Calculated properties

| Formula | Space group | Method | Formation energy [eV per atom] |
|---|---|---|---|
| Rb₂VBr₄ | I4/mmm | r²SCAN+U+rVV10 | -1.7 |
| Gd₂LuRhS₆ | P2₁/c | r2SCAN | -1.9 |
| CsBaPt2As2 | P-6m2 | r2SCAN | -0.8 |
| CrRu₃Si₃Te | R3 | r2SCAN | -0.2 |
| MgCd2WO6 | R3 | r²SCANh | -2.0 |
| NaAl2PS6 | I4/mcm | r2SCAN | -1.0 |
| Rb₂CuPtO₄ | Cmmm | r2SCAN | -1.0 |
| KLi2Bi | Fm-3m | r²SCAN+rVV10 | -0.6 |